| crystal | symmetry | method | remark | formation energy from the elements [eV/atom] |
|---|---|---|---|---|
| BaCaAu2 | Fm-3m | DFT-LDA | - | -0.7 |
| MoW<sub>3</sub>S<sub>4</sub>Te<sub>4</sub> | Cm, no. 8 | MACE-MPA-0 (machine-learned potential) | doubtful: it includes the strain energy of another functional's geometry | -0.4 |
| W<sub>2</sub>Cr<sub>5</sub>V | C2, no. 5 | SevenNet-l3i5 (machine-learned potential) | - | 0.0 |
| Zn<sub>2</sub>PtCo | Fm-3m, no. 225 | PET-OMat-S (machine-learned potential) | - | -0.3 |
| GaAl<sub>3</sub>S<sub>4</sub>Se<sub>2</sub> | Cm, no. 8 | DFT (PBEsol) | - | -0.9 |
| PtNiRu<sub>6</sub>W<sub>4</sub> | P1, no. 1 | vdW-DF2 | doubtful: it includes the strain energy of another functional's geometry | 0.2 |
| CoScGe | P-62m, no. 189 | HSE06 hybrid DFT | doubtful: it includes the strain energy of another functional's geometry | -0.5 |
| Ga<sub>3</sub>PtMg<sub>3</sub>Ge<sub>2</sub> | P-62m, no. 189 | r2SCAN meta-GGA | - | -0.4 |
| Bi2Si3O9 | P63/m | r²SCAN+D3(BJ) | - | -2.5 |
| NiCo<sub>2</sub>Ta | I-4m2, no. 119 | vdW-DF-cx | doubtful: it includes the strain energy of another functional's geometry | -0.2 |
| WIr2In | P4/mmm | r2SCAN meta-GGA | - | -0.2 |
| V3FePt12 | P4/mmm | HSE06 hybrid DFT | doubtful | -0.6 |
| ZnCaAs | C2/m, no. 12 | TM | doubtful: it includes the strain energy of another functional's geometry | -0.7 |
| Bi2IBr5 | P1 | SCAN+rVV10 | - | -0.9 |
| InBa<sub>3</sub>Sb<sub>2</sub>O<sub>9</sub> | P-3m1, no. 164 | DFT (PBEsol) | - | -2.2 |
| cubic pyrochlore scandium pyrogermanate | - | DFT (PBEsol) | - | -2.7 |